First-principles data

## Cu$_{6}$PdGe (P$\bar{6}$m2, hexagonal)
MACE-MPA-0 (machine-learned potential) results
elastic stiffness c44: 31.73 GPa
ν$_{VRH}$: 0.367
longitudinal sound speed in the polycrystalline material: 4.476 km s⁻¹
transverse elastic wave velocity in the polycrystal: 2.049 km s⁻¹
θ$_{D}$ from the mean sound velocity: 293.4 K

## AgCa$_{2}$ (I4/mcm, tetragonal)
r²SCAN results
remark: doubtful: the k-mesh, or the interpolation on it, may be too coarse
lattice parameter a: 7.526 angstrom
c-axis lattice parameter: 6.569 angstrom

## PtIrScMg (F$\bar{4}$3m, cubic)
GGA-PBEsol results
lowest zone-center optical phonon frequency (negative if imaginary): 123.0 cm⁻¹
λ$_{ep}$: 0.080
electron mean free path at room temperature: 35.00 nm

## Hf5Cr (Cmmm), on the lattice of Ti5Cr
r²SCAN results
calculated E$_{g}$: 0.00 eV